Computed values

HSE06 run on Mg6AuZn (100) [I4/mmm, tetragonal], 11.4 Å film finished: D(E) averaged from about 0.2 eV below to about 0.2 eV above E_F = 0.354 states/eV per atom
MS-B86bl run on Ru2B3 [P63/mmc, hexagonal], Au_Ru, 1 in 16 finished: D(E) averaged from about 0.4 eV below to about 0.4 eV above E_F = 0.233 states/eV per atom
v2-sregTM run on BeSnSb2, (110)-oriented slab, about 11 Å thick (on the ordered crystal's own axes), with Bi for the outermost Sb finished: D(E) averaged from about 0.2 eV below to about 0.2 eV above E_F = 0.075 states/eV per atom
PBEsol+SOC run on U2RhC2 (001) [I4/mmm, tetragonal], 18.5 Å film (remark: doubtful) finished: work function Φ = 3.21 eV
PBEsol run on Pd7ZnAs2Te2 [I4/mmm, tetragonal], V_Pd (q = 0) (6-fold site), 24-atom cell finished: D(E) averaged from about 0.4 eV below to about 0.4 eV above E_F = 0.492 states/eV per atom
PET-OMat-S (machine-learned potential) run on Mn3Fe6Co4Ni2 [P-1, triclinic] finished: bulk modulus = 68 GPa
HSE06 run on Ti4GeC2P [P-6m2, hexagonal], V_C (q = 0), 32-atom cell finished: D(E) averaged from about 0.4 eV below to about 0.4 eV above E_F = 0.330 states/eV per atom
BEEF-vdW run on HgZn3Te4 [Cm, monoclinic] finished: electron effective mass m* = 0.05 m_e
MACE-MPA-0+D3(BJ) (machine-learned potential) run on Na2PtS2 (010) [Immm, orthorhombic], 9.9 Å film finished: surface energy per unit area = 0.77 J m-2
HSEsol run on Hf2Zr3C2N3 [I4/mmm], (110) surface, 9.2 Å film finished: computed band gap = 0.00 eV
r²SCAN run on scheelite lutetium orthovanadate (remark: doubtful: it includes the strain energy of another functional's geometry) finished: enthalpy of formation = -3.26 eV atom⁻¹
r²SCAN run on UCu5 [F-43m, cubic], Cu_U (q = 0), 24-atom cell finished: D(E) averaged from about 0.4 eV below to about 0.4 eV above E_F = 0.611 states/eV per atom, electron spin polarization in an energy window around E_F = 34.25 %, largest local magnetic moment (spin contribution) = 2.143 μ_B